{"formula": "NbN", "sg": "P-6m2", "case": "dissolved Hf, rich limits set by the pure elements or spontaneous vacancies, ignoring other compounds", "xc": "PBEsol on r2SCAN geometries", "remark": "the same calculation in r2SCAN missed its lab check", "activation energy for Nb-vacancy-mediated diffusion at equilibrium under Nb-rich conditions, referenced to the most stable site [eV]": 6.52, "equilibrium activation energy for diffusion by the Nb vacancy mechanism, relative to its most stable site (N-rich limit) [eV]": 3.86}
{"formula": "NbC", "sg": "Fm-3m", "case": "dissolved Be, rich limits set by the pure elements or spontaneous vacancies, ignoring other compounds", "xc": "r2SCAN", "remark": "this method missed its lab check; this route is in doubt", "activation energy for Nb-vacancy-mediated diffusion at equilibrium under Nb-rich conditions, referenced to the most stable site [eV]": 6.69, "equilibrium activation energy for diffusion by the C vacancy mechanism, relative to its most stable site (Nb-rich limit) [eV]": 2.44, "equilibrium activation energy for diffusion by the Nb vacancy mechanism, relative to its most stable site (C-rich limit) [eV]": 6.50, "activation energy for C-vacancy-mediated diffusion at equilibrium under C-rich conditions, referenced to the most stable site [eV]": 2.50}